Calculated properties

1. C(001)-(2×1):H, neutral Sn atom on C's site, 1.01 nm² supercell: r²SCAN+rVV10 (remark: includes a rearrangement of the surface) QTAIM charge of the Sn atom in the sixth atomic layer 1.77 e
2. InAlP2 (P-4m2, tetragonal), Sn dopant on a P site: r²SCAN Bader charge on Sn for defect charge state q = +2 -0.50 e, Bader charge on Sn for defect charge state q = +1 -0.86 e, Bader charge on Sn for defect charge state q = 0 -1.07 e, Bader charge on Sn for defect charge state q = -1 -1.22 e
3. luzonite Ga3AlAs4 (P-43m, cubic), Sn dopant on an As site, ordered phase of the alloy: r²SCAN Bader charge on Sn for defect charge state q = +1 -0.24 e, Bader charge on Sn for defect charge state q = 0 -0.33 e, Bader charge on Sn for defect charge state q = -1 -0.61 e